First-principles data

Calculations on nitrogen-site arsenic in tantalum molybdenum nitride (TaMoN) (space group P4/nmm) (6.25% As doping) with AM05 yield an electronic density of states near the Fermi level (within about 0.4 eV) of 0.289 states/eV per atom.
Calculations on nickel-site gallium in D011 NiAl3 (1 of 8 replaced) with BEEF-vdW yield an electronic density of states near the Fermi level (within about 0.4 eV) of 0.276 states/eV per atom.
With r2SCAN, we obtain for In substituting for Co in TaCo2 (space group Fd-3m) (1 in 16) an electronic density of states near the Fermi level (within about 0.4 eV) of 1.030 states/eV per atom, a spin polarization near the Fermi level of 1.72 % and a maximum site-projected spin moment of 1.544 μB.
With HSE06+D3(BJ), we obtain for tantalum titanium tin selenide (TaTi2SnSe8) (space group P3m1) an electronic density of states near the Fermi level (within about 0.4 eV) of 0.240 states/eV per atom.